DFT results

formula, space group, system, theory, remark, γ_surf [J/m2]
trigonal SnCu2BaS4, P3_121, (0001) facet, r²SCAN, may be polar, 0.71
rhombohedral ordered W0.875Mo0.125, R-3m, (10-14) facet, r²SCAN, -, 3.65
tetragonal Pd4Se, P-42_1c, (100) facet, r2SCAN+rVV10, -, 1.51
Ti5Sn5O14, P1, (010) surface, PBEsol, may be polar, 0.51